Calculated properties

According to DFT-HSE06, RaSrSTe [Cm] has an energy difference ΔE with respect to the R3m ordered configuration of 17.97 meV/atom.

At the DFT-r2SCAN level, Au2InSn [Pm, #6] (Pm ordering, 0% unlike pairs) (remark: doubtful) shows an energy difference ΔE with respect to the R3m ordered configuration of 12.48 meV/atom.

At the Stillinger-Weber (force field) level, ordered Hg0.5Zn0.5Se [P-4m2, #115] (Pm ordering, 67% unlike pairs) shows an energy difference ΔE with respect to the R3m ordered configuration of -7.036 meV/atom.

At the PET-OMat-S (machine-learned potential) level, PbGe3Te4 [Cm, #8] shows an energy difference ΔE with respect to the R3m ordered configuration of -14.10 meV/atom.

According to EAM (force field), ZrTaCoNi3 [Cm, #8] (Cm ordering, 33% unlike pairs) has an energy difference ΔE with respect to the R3m ordered configuration of -0.133 meV/atom.

At the DFT-HSE06 level, TaRuCu3Pt [Cm, #8] (Cm ordering, 33% unlike pairs) (remark: doubtful: it includes the strain energy of another functional's geometry) shows an energy difference ΔE with respect to the R3m ordered configuration of 4.260 meV/atom.

At the DFT-HSE06 level, SrLaAsSe [C2, #5] shows an energy difference ΔE with respect to the R3m ordered configuration of 10.07 meV/atom.

According to SCAN, ordered Mg0.75Hg0.25Te0.25Se0.75 [Ima2, #46] (remark: doubtful: it includes the strain energy of another functional's geometry) has an energy difference ΔE with respect to the R3m ordered configuration of 3.469 meV/atom.

According to DFT-r2SCAN, Ag3NbSeTe3 [Ima2, #46] has an energy difference ΔE with respect to the R3m ordered configuration of 2.668 meV/atom.

At the r²SCAN0 level, BeZn3TeS3 [R3m, #160] (Cm ordering, 50% unlike pairs) (remark: doubtful: it includes the strain energy of another functional's geometry) shows an energy difference ΔE with respect to the R3m ordered configuration of -0.075 meV/atom.

According to DFT-HSE06, ordered W0.5Mo0.5O3 [P3m1, #156] (P3m1 ordering, 67% unlike pairs) has an energy difference ΔE with respect to the R3m ordered configuration of -0.335 meV/atom.

At the optB88-vdW level, Rb4BeAsP [Cm, #8] (remark: doubtful: it includes the strain energy of another functional's geometry) shows an energy difference ΔE with respect to the R3m ordered configuration of -0.577 meV/atom.

At the GFN1-xTB (tight binding) level, Mo3WSe8 [Pm] (remark: doubtful: it relaxed to a cell whose proportions differ from the given one's by over 8%) shows an energy difference ΔE with respect to the R3m ordered configuration of -0.061 meV/atom.

At the DFT-HSE06 level, TaTi3V6W2 [R-3m, #166] (R-3m ordering, 38% unlike pairs) (remark: doubtful: it includes the strain energy of another functional's geometry) shows an energy difference ΔE with respect to the R3m ordered configuration of -1.235 meV/atom.

According to BEEF-vdW, ZrPtNi3Pd [Cc, #9] (remark: doubtful: it includes the strain energy of another functional's geometry) has an energy difference ΔE with respect to the R3m ordered configuration of -3.288 meV/atom.

At the MACE-MPA-0 (machine-learned potential) level, HfTiFe3Sb2 [P1, #1] shows an energy difference ΔE with respect to the R3m ordered configuration of 33.79 meV/atom.